Simulation summary

ordered NbTe0.5S0.5Se, sheet | SevenNet-l3i5 (machine-learned potential) (remark: doubtful: the cell and its end members may not have kept one structure) | alloy formation energy referenced to the corresponding NbSSe and NbTeSe sheets -20.31 meV per atom
ordered NbTe0.75S0.25Se, sheet | SevenNet-l3i5 (machine-learned potential) (remark: doubtful: the cell and its end members may not have kept one structure) | alloy formation energy referenced to the corresponding NbSSe and NbTeSe sheets -16.82 meV per atom